Formula, Symmetry, System, Theory, Strain component in the direction normal to (0001) [%]
hexagonal FeSe, "P63/mmc, No. 194", biaxially strained by +1.5% in the (0001) plane, PBE, -0.765
Mg2Cd4ZnS7, "R-3m, No. 166", biaxially strained by +2% in the (0001) plane, PBE, -1.458
InSbSe3, "R3m, No. 160", biaxially strained by +1.5% in the (0001) plane, r2SCAN+D3(BJ), -1.567
AlBAsSb, "R3m, No. 160", biaxially strained by +0.75% in the (0001) plane, r2SCAN, -0.337
NbSSe, "R3m, No. 160", biaxially strained by +0.8% in the (0001) plane, PBE+D3(BJ), -0.234
Cd3HgZn2Se6, "P3m1, No. 156", biaxially strained by +1.5% in the (0001) plane, PBE, -1.062
Hf3Ti4N7, "R-3m, No. 166", biaxially strained by -0.8% in the (0001) plane, PBE, 0.626
Bi2RuFeO6, R3, -3% biaxial strain in the (0001) plane, PBE, 4.855
Cd4Hg2SeTe5, "P3m1, No. 156", biaxially strained by -2.4% in the (0001) plane, PBEsol, 2.066
Fe2Co2Ni, R3m, -3% biaxial strain in the (0001) plane, PBE, 1.606
ordered PbS0.25Se0.5Te0.25, "R3m, No. 160", biaxially strained by +0.5% in the (0001) plane, PBE, -0.511
Ta7Fe6, R-3m, +0.8% biaxial strain in the (0001) plane, PBEsol, -0.839